First-principles data

* Ti$_{4}$AlGeC$_{2}$ in P$\bar{6}$m2, no. 187: DFT (PBEsol) electronic density of states near the Fermi level (within about 0.4 eV) 0.395 states/eV per atom
* MgRh$_{2}$BiO$_{6}$ in R3, no. 146, neutral point defect $\mathrm{Rh_{Bi}}$, 40-atom simulation cell: HSE06 hybrid DFT (remark: doubtful: the average over energy may be far from the value at the Fermi level itself, and can even change the other way) electronic density of states near the Fermi level (within about 0.4 eV) 0.185 states/eV per atom
* Ti2AlC MAX phase in P63/mmc, W substituting for Al, 1 in 8: optB88-vdW electronic density of states near the Fermi level (within about 0.4 eV) 0.572 states/eV per atom
* Rh6PtGa in C2/m, neutral Ga-on-Pt antisite, 32-atom cell: DFT (PBEsol) electronic density of states near the Fermi level (within about 0.4 eV) 1.144 states/eV per atom
* NaCl-type indium monoarsenide: DFT-LDA electronic density of states near the Fermi level (within about 0.4 eV) 0.543 states/eV per atom
* NbMo$_{2}$Se$_{2}$Te$_{4}$ in P3m1, no. 156: rev-vdW-DF2 electronic density of states near the Fermi level (within about 0.4 eV) 0.508 states/eV per atom
* ordered TaMoSe$_{3.5}$Te$_{0.5}$ in Pm, no. 6, neutral point defect $\mathrm{Mo_{Ta}}$ (next to 4 Se and 2 Te), 24-atom simulation cell: r²SCAN+D3(BJ) electronic density of states near the Fermi level (within about 0.4 eV) 0.480 states/eV per atom
* Sc$_{2}$Ir$_{2}$O$_{7}$ in Fd$\bar{3}$m, no. 227, neutral point defect $\mathrm{V_{O}}$ (next to 4 Sc), 44-atom simulation cell: HSE06 hybrid DFT electronic density of states near the Fermi level (within about 0.4 eV) 0.321 states/eV per atom